{"compound": "TiNbC2", "space_group": "#123", "method": "DFT (PBE)", "ρ_calc [g/cc]": 6.370, "mean NN distance [Å]": 2.199, "a-axis length [Å]": 3.125, "c lattice constant [Å]": 4.398, "average of the 6 shortest interatomic distances from the Ti site [Å]": 2.206}
{"compound": "MnNiF4", "space_group": "#65", "method": "DFT (PBEsol)", "ρ_calc [g/cc]": 4.461, "mean NN distance [Å]": 2.017, "a-axis length [Å]": 6.672, "unit-cell edge length b [Å]": 6.722, "c lattice constant [Å]": 3.147, "average of the 6 shortest interatomic distances from the Ni site [Å]": 2.021}
{"compound": "AgGaSn2O6", "space_group": "#146", "method": "DFT (PBEsol)", "ρ_calc [g/cc]": 7.167, "mean NN distance [Å]": 2.043, "a-axis length [Å]": 5.418, "c lattice constant [Å]": 13.97, "average of the 3 shortest interatomic distances from the Ag site [Å]": 2.236}
{"compound": "Cd2SnS2Te", "space_group": "#44", "method": "DFT (PBEsol)", "ρ_calc [g/cc]": 6.325, "mean NN distance [Å]": 2.765, "a-axis length [Å]": 4.050, "unit-cell edge length b [Å]": 5.729, "c lattice constant [Å]": 12.11, "average of the 6 shortest interatomic distances from the Cd site [Å]": 2.843}